First-principles data

DFT-r2SCAN predicts that La3Mg2Pd2Si4 (space group Immm) has a mean interband ε2 from 800 to 2500 nm of 25.
DFT-r2SCAN predicts that tetragonal YRhInGa4 (space group P4/mmm) has a mean interband ε2 from 800 to 2500 nm of 28.
DFT-r2SCAN gives Y2Ni2Si2C (space group C2/m) a mean interband ε2 from 800 to 2500 nm of 26.
DFT-r2SCAN predicts that tetragonal Ni4In (space group I4/m) has a mean interband ε2 from 800 to 2500 nm of 40.
DFT-r2SCAN gives monoclinic Ag2Au8Sn (space group C2/m) a mean interband ε2 from 800 to 2500 nm of 54.
DFT-r2SCAN gives orthorhombic Tm3Ru (space group Pnma) a mean interband ε2 from 800 to 2500 nm of 39.
DFT-r2SCAN predicts that Pd3CuAu (space group C2/c) has a mean interband ε2 from 800 to 2500 nm of 45.
DFT-r2SCAN gives orthorhombic Zr3Ti2Zn3 (space group Immm) a mean interband ε2 from 800 to 2500 nm of 37.
DFT-r2SCAN gives Ag4Au2Sn (space group C2/m) a mean interband ε2 from 800 to 2500 nm of 39.
DFT-r2SCAN predicts that orthorhombic Hf4GaN2 (space group Cmcm) has a mean interband ε2 from 800 to 2500 nm of 29.
DFT-r2SCAN gives tetragonal NdAu2Ge2 (space group I4/mmm) a mean interband ε2 from 800 to 2500 nm of 25.
DFT-r2SCAN gives Nb3Mo3B4 (space group Amm2) a mean interband ε2 from 800 to 2500 nm of 44.
DFT-r2SCAN predicts that orthorhombic MgRhPt2 (space group Cmmm) has a mean interband ε2 from 800 to 2500 nm of 43.
r2SCAN+rVV10 gives orthorhombic La3SnSb2 (space group Immm) a mean interband ε2 from 800 to 2500 nm of 13.
DFT-r2SCAN predicts that tetragonal ZrPd2Pt5 (space group I4/mmm) has a mean interband ε2 from 800 to 2500 nm of 59.
DFT-r2SCAN predicts that trigonal ScZrSnC (space group P-3m1) has a mean interband ε2 from 800 to 2500 nm of 22.
DFT-r2SCAN predicts that ZrNb2B4 (space group Immm) has a mean interband ε2 from 800 to 2500 nm of 37.
DFT-r2SCAN predicts that hexagonal NiZn15 (space group P-6m2) has a mean interband ε2 from 800 to 2500 nm of 31.
r2SCAN+rVV10 predicts that trigonal InZrSe2 (space group P-3m1) has a mean interband ε2 from 800 to 2500 nm of 10.
DFT-r2SCAN predicts that orthorhombic YSc3As4 (space group Cmmm) has a mean interband ε2 from 800 to 2500 nm of 7.4.
DFT-r2SCAN predicts that ScHf7Zr2 (space group Cmmm) has a mean interband ε2 from 800 to 2500 nm of 40.
DFT-r2SCAN predicts that tetragonal Sr2Pd7ZnP3 (space group I-4m2) has a mean interband ε2 from 800 to 2500 nm of 36.
DFT-r2SCAN gives TaWSi (space group Pnma) a mean interband ε2 from 800 to 2500 nm of 44.
DFT-r2SCAN predicts that Pd8InGe2 (space group Immm) has a mean interband ε2 from 800 to 2500 nm of 38.